Computed values

1. CsCo2P2 (I4/mmm), -1.6% uniaxial strain along [001]: DFT (PBEsol) density of states within about 0.2 eV of the Fermi level 0.457 states/eV per atom, energy relative to the unstrained cell 1.243 meV/atom, uniaxial stress, positive in tension -1.267 GPa
2. GaAuCaSr (R3m), with the lattice vectors of SrCaRhGa: DFT (r2SCAN) density of states within about 0.2 eV of the Fermi level 0.799 states/eV per atom, mean Fermi velocity 3.831 10⁵ m/s, Drude plasma energy (mean over directions) 4.055 eV, Drude plasma energy (in the basal plane) 4.546 eV, Drude plasma energy (along c) 2.830 eV, resistivity times mean free path, ρλ (mean over directions) 16.93 10⁻¹⁶ Ω m²